Computed values

| compound | system | method | remark | result |
|---|---|---|---|---|
| gas-phase reaction TaCl4Br → TaCl3Br + Cl | - | PBE0-D3(BJ) | - | DH_298 (bond dissociation enthalpy) 349.9 kJ mol⁻¹; reaction entropy at 298 K and 1 bar 150 J/(mol K) |
| gas-phase reaction Te(SH)2 → Te(SH) + SH | - | PBE0-D3(BJ) | not checked against measurements | DH_298 (bond dissociation enthalpy) 221.0 kJ mol⁻¹; reaction entropy at 298 K and 1 bar 147 J/(mol K) |
| gas-phase reaction InCl2(NEt2) → InCl2 + NEt2 | - | CCSD(T)//PBE0-D3(BJ) | not checked against measurements | DH_298 (bond dissociation enthalpy) 240.4 kJ mol⁻¹ |
| the gas-phase reaction InH3(PMe3) → InH3 + PMe3 | - | r²SCAN-D4//PBE0-D3(BJ) | this method missed its lab check | DH_298 (bond dissociation enthalpy) 91.0 kJ mol⁻¹ |
| gas-phase reaction GeHEt3 → GeHEt2 + Et | - | PBE0-D3(BJ) | - | DH_298 (bond dissociation enthalpy) 304.7 kJ mol⁻¹; reaction entropy at 298 K and 1 bar 202 J/(mol K) |
| gas-phase reaction AlMe2(OtBu) → AlMe(OtBu) + Me | - | ωB97M-V//PBE0-D3(BJ) | not checked against measurements | DH_298 (bond dissociation enthalpy) 357.2 kJ mol⁻¹; G(products) − G(reactants) at 298 K and 1 bar 311 kJ mol⁻¹; G(products) − G(reactants) at 500 K and 1 bar 279 kJ mol⁻¹; G(products) − G(reactants) at 700 K and 1 bar 247 kJ mol⁻¹ |
| gas-phase reaction Sc(dmae)3 → Sc(dmae)2 + dmae | dmae: 2-dimethylaminoethoxo | r²SCAN-D4//PBE0-D3(BJ) | not checked against measurements; the functionals disagree widely | DH_298 (bond dissociation enthalpy) 480.1 kJ mol⁻¹ |
| the gas-phase reaction HfEt(NMe2)3 → Hf(NMe2)3 + Et | - | PBE0-D3(BJ) | not checked against measurements | DH_298 (bond dissociation enthalpy) 295.8 kJ mol⁻¹; reaction entropy at 298 K and 1 bar 181 J/(mol K) |
| gas-phase reaction InCl2(StBu) → InCl2 + StBu | - | ωB97M(2)//PBE0-D3(BJ) | not checked against measurements | DH_298 (bond dissociation enthalpy) 287.0 kJ mol⁻¹ |
| the gas-phase reaction TiFCl3 → TiFCl2 + Cl | - | ωB97M(2)//PBE0-D3(BJ) | - | DH_298 (bond dissociation enthalpy) 378.5 kJ mol⁻¹ |
| gas-phase reaction Ti(NHEt)(NMe2)3 → Ti(NMe2)3 + NHEt | - | PBE0-D3(BJ) | not checked against measurements | DH_298 (bond dissociation enthalpy) 337.2 kJ mol⁻¹; reaction entropy at 298 K and 1 bar 177 J/(mol K) |
| gas-phase reaction BiH2(NH2) → BiH2 + NH2 | - | ωB97M-V//PBE0-D3(BJ) | not checked against measurements | DH_298 (bond dissociation enthalpy) 212.5 kJ mol⁻¹; G(products) − G(reactants) at 298 K and 1 bar 170 kJ mol⁻¹; G(products) − G(reactants) at 500 K and 1 bar 141 kJ mol⁻¹; G(products) − G(reactants) at 700 K and 1 bar 113 kJ mol⁻¹ |